Computed values

Within r2SCAN+rVV10, the reaction O-[C4H12NSi]* + Ru(EtCp)2 → O-Ru(EtCp)* + [C4H12NSi]EtCp (Ru(EtCp)2 = bis(ethylcyclopentadienyl)ruthenium) at a full inhibitor layer of bis(dimethylamino)dimethylsilane (bound by SiMe2(NMe2)2 + H* → SiC4H12N* + C2H7N; 1.7 per nm²) on amorphous HfO2 with 6.7 OH per nm² (1.19 nm² cell) (remark: not checked against measurements; from a constrained structure, not a true saddle; one patch of a glass that a learned potential made) is found to have a transition-state energy relative to the separated reactants of 4.53 eV and an energy barrier with respect to the adsorbed state of 5.32 eV.
The reaction O-H* + HfCp(OMe)3 → O-Hf(C5H5)(OMe)2* + MeOH (HfCp(OMe)3 = (cyclopentadienyl)trimethoxohafnium) at a full inhibitor layer of (dimethylamino)trimethylsilane (bound by SiMe3(NMe2) + H* → SiC3H9* + C2H7N; 2.8 per nm²) on amorphous SiO<sub>2</sub> surface with an OH density of 4.1 nm⁻² (A = 1.45 nm² per cell) was studied in rev-vdW-DF2//r2SCAN+rVV10 (remark: not checked against measurements; one patch of a glass that a learned potential made; the slab has a lower form), where its transition-state energy relative to the separated reactants equals 0.89 eV, its energy barrier with respect to the adsorbed state equals 1.47 eV, its change in transition-state energy on inhibition, inhibited minus uninhibited, most favourable site on each surface equals 1.89 eV, its adsorbed-product state energy with respect to the isolated reactants equals 0.82 eV and its ΔE, separated reactants → separated products equals 1.04 eV.
The reaction HfCl4 → HfCl3* + Cl* at a full inhibitor layer of 1,2-ethanedithiol (bound by ethanedithiol → C2H4* + 2 S* + H2; 2.0 per nm²), less one molecule per cell, on bare W(110) (1.48 nm² cell) was studied in r2SCAN+rVV10 (remark: not checked against measurements; from a constrained structure, not a true saddle; the inhibitors move aside, over an unknown barrier), where its transition-state energy relative to the separated reactants equals -2.07 eV, its energy barrier with respect to the adsorbed state equals 0.12 eV and its change in transition-state energy on inhibition, inhibited minus uninhibited, most favourable site on each surface equals 0.95 eV.
Within optB88-vdW//r2SCAN+rVV10, the reaction Ru(tmm)(CO)3 → Ru(tmm)(CO)2* + CO* (Ru(tmm)(CO)3 = tricarbonyl(trimethylenemethane)ruthenium) at a full inhibitor layer of pentanenitrile (bound by BuCN → C5H8N* + ½ H2; 2.5 per nm²), less one molecule per cell, on clean ruthenium (0001) surface (A = 1.57 nm² per cell) (remark: not checked against measurements; a higher saddle may lie on the way; an unconfirmed saddle; the inhibitors move aside, over an unknown barrier) is found to have a transition-state energy relative to the separated reactants of -2.54 eV, an energy barrier with respect to the adsorbed state of 0.27 eV and a change in transition-state energy on inhibition, inhibited minus uninhibited, most favourable site on each surface of 0.60 eV.
Within optB88-vdW//r2SCAN+rVV10, the reaction N-H* + Hf(NMe2)4 → N-Hf(NMe2)3* + HNMe2 (Hf(NMe2)4 = tetrakis(dimethylamido)hafnium) at a full inhibitor layer of pivalic acid (bound by tBuCOOH + NH2* → C5H9O2* + NH3; 3.4 per nm²), less one molecule per cell, on a-Si<sub>3</sub>N<sub>4</sub> with 4.3 NH<sub>2</sub>/nm² and 4.3 NH/nm² (A = 1.16 nm² per cell) (remark: not checked against measurements; its edge-sharing tetrahedra may be unusually reactive; one patch of a glass that a learned potential made; the slab has a lower form) is found to have a transition-state energy relative to the separated reactants of 1.54 eV, an energy barrier with respect to the adsorbed state of 2.62 eV, a change in transition-state energy on inhibition, inhibited minus uninhibited, most favourable site on each surface of 2.48 eV, an adsorbed-product state energy with respect to the isolated reactants of 1.15 eV and a ΔE, separated reactants → separated products of 0.88 eV.
Within ωB97M-V//r2SCAN+rVV10, the reaction [C4H12NSi]* + Mo(MeCp)(CO)2(NO) → [C4H12NSi]Mo(MeCp)(CO)(NO)* + CO (Mo(MeCp)(CO)2(NO) = dicarbonyl(methylcyclopentadienyl)(nitrosyl)molybdenum) at a full inhibitor layer of bis(dimethylamino)dimethylsilane (bound by SiMe2(NMe2)2 + H* → SiC4H12N* + C2H7N; 1.8 per nm²) on amorphous Al<sub>2</sub>O<sub>3</sub> surface with an OH density of 7.2 nm⁻² (A = 1.11 nm² per cell) (remark: not checked against measurements; an unconfirmed saddle; one patch of a glass that a learned potential made; the slab has a lower form) is found to have a transition-state energy relative to the separated reactants of 1.18 eV and an energy barrier with respect to the adsorbed state of 1.89 eV.
Within optB88-vdW//r2SCAN+rVV10, the reaction [C6H6N]* + Ru(PhEt)(Et-chd) → [C6H6N]Ru(PhEt)* + Et-chd (Ru(PhEt)(Et-chd) = (1-ethyl-1,4-cyclohexadiene)(ethylbenzene)ruthenium) at a full inhibitor layer of aniline (bound by aniline → C6H6N* + ½ H2; 4.5 per nm²) on pristine TiN(100) (A = 1.78 nm² per cell) (remark: not checked against measurements; from a constrained structure, not a true saddle; its electronic state is in doubt) is found to have a transition-state energy relative to the separated reactants of 5.57 eV and an energy barrier with respect to the adsorbed state of 6.34 eV.
The reaction MoCl5 → MoCl4* + Cl* at a full inhibitor layer of hexafluoroacetylacetone (enol) (bound by Hhfac → C5HO2F6* + ½ H2; 2.6 per nm²) on bare Mo(110) (1.54 nm² cell) was studied in r2SCAN+rVV10 (remark: not checked against measurements; from a constrained structure, not a true saddle; the top may be a constrained point on the way into the layer), where its transition-state energy relative to the separated reactants equals 0.05 eV.